Calculated properties

With OFR2, we obtain for Co2PtPdSi2 (P-4m2) a volume of 13.5 Å^3/atom. Calculations on CrMo₄Sc (C2/m) with DFT-PBEsol yield a volume of 15.2 Å^3/atom.